Calculated properties

With rev-vdW-DF2, we obtain for RuO<sub>3</sub> adsorbed on the Ru(0001) surface precovered with 7.9 × 10^14 CO/cm² (1.02 nm² cell) a net Bader charge of the adsorbate of -1.01 e, a ΔΦ<sub>ads</sub> of 0.14 eV and a highest harmonic vibrational frequency of the adsorbate of 713 cm^-1. With rev-vdW-DF2, we obtain for Al(CH<sub>3</sub>)<sub>3</sub>Cl_ads on molybdenum (110) (remark: a pose with a barely broken bond is lower; some starts fell apart, so it may be short-lived) a net Bader charge of the adsorbate of -0.68 e, a ΔWF on adsorption, 1.12 nm² per adsorbate of -0.25 eV and a highest harmonic vibrational frequency of the adsorbate of 3013 cm^-1.